Computed values

Crystal, Symmetry, System, Method, Result
Hf4N8Zr3, C2/m, -, HSE06 hybrid DFT, calculated bandgap energy 0.00 eV
BeIn2Se4, I-42m, -, r2SCAN+rVV10, volume per atom 25.6 Å^3/atom
C9H11N3S2, P-1, -, HSE06 hybrid DFT, calculated bandgap energy 3.11 eV
Cu3ScY, Cmcm, -, r2SCAN meta-GGA, unscreened free-electron (Drude) plasma energy 4.03 eV; minimum unscreened ħω_p over polarizations 3.10 eV; lowest plasmon energy 12.74 eV; plasmonic quality factor −ε1/ε2 at 633 nm 1.3; αs (opaque sample) 31 %; luminous transmittance of a 10 nm thick film 46 %
Ca2Co3Rh2B4, Fmmm, -, r2SCAN meta-GGA, unscreened free-electron (Drude) plasma energy 3.09 eV; minimum unscreened ħω_p over polarizations 2.67 eV; lowest plasmon energy 16.76 eV; plasmonic quality factor −ε1/ε2 at 633 nm 0.07; αs (opaque sample) 46 %; luminous transmittance of a 10 nm thick film 26 %
Au7Sb, C2/m, -, r2SCAN meta-GGA, total DOS at the Fermi energy calculated with SOC 0.29 per eV per atom
GeIr2La4, I-42d, Ir-193 Moessbauer spectrometry, r2SCAN meta-GGA, Ir Mössbauer isomer shift with respect to iridium metal 3.01 mm/s
AuCaIn5, P4/mmm, -, r2SCAN meta-GGA, "absorption cross section per particle volume (C_abs/V) for a small sphere immersed in water, 400 to 700 nm 13 μm²/μm³; absorption cross section per particle volume (C_abs/V) for a small sphere immersed in water, 700 to 1350 nm 3.1 μm²/μm³"
C11H10AgF3N6O3S, P-1, -, r2SCAN+rVV10, N 2p orbital occupancy per atom 3.2; occupied N 2p band center relative to the valence band maximum -5.10 eV; H 1s orbital occupancy per atom 0.7; occupied H 1s band center relative to the valence band maximum -6.65 eV; S 3p orbital occupancy per atom 1.4; occupied S 3p band center relative to the valence band maximum -6.72 eV
Al3MgZn2, Immm, -, r2SCAN meta-GGA, average Bader volume of Mg 6.3 Å³; average Bader volume of Zn 24.4 Å³; average Bader volume of Al 16.0 Å³
C16H22O10Pb2, P-1, -, r2SCAN+rVV10, C 2p orbital occupancy per atom 2.6; occupied C 2p band center relative to the valence band maximum -5.52 eV; O 2p orbital occupancy per atom 4.7; occupied O 2p band center relative to the valence band maximum -4.33 eV
Ti4MoC4N, R-3m, -, r2SCAN meta-GGA, partial DOS of Ti 3d states at EF per eV and Ti atom 0.46; partial DOS of Mo 4d states at EF per eV and Mo atom 0.65; partial DOS of C 2p states at EF per eV and C atom 0.17; partial DOS of N 2p states at EF per eV and N atom 0.093
H6Na2Ru, Cmcm, -, r2SCAN meta-GGA, density of states effective mass for electrons 1.3 m₀; conduction band effective density of states Nc at 300 K 3.8e+19 cm⁻³; energy distance from the lowest conduction band to the next 1.39 eV; valence-band hole effective mass 1.7 m₀; mh* (DOS) 3.4 m₀; valence-band effective DOS at 300 K 1.5e+20 cm⁻³
In3Pd4Sr2, Cmce, -, r2SCAN meta-GGA, main component Vzz of the EFG tensor at Sr 2.23 ×10²¹ V/m²; EFG asymmetry parameter η at the Sr site 0.58; magnitude of CQ(Sr) 16.4 MHz; highest NQR transition frequency for Sr 2.66 MHz
GeKLaS4, P21, -, r2SCAN+rVV10, main component Vzz of the EFG tensor at K 0.81 ×10²¹ V/m²; EFG asymmetry parameter η at the K site 0.31; magnitude of CQ(K) 1.19 MHz; highest NQR transition frequency for K 0.603 MHz; main component Vzz of the EFG tensor at La -7.47 ×10²¹ V/m²; EFG asymmetry parameter η at the La site 0.67
In4Pd17Se4, I4/m, -, r2SCAN meta-GGA, shear modulus of elasticity 35.2 GPa; elastic modulus 95.0 GPa; Poisson ratio 0.35; ρ 10.2 g/cm³; bulk modulus 105 GPa; universal anisotropic index 1.5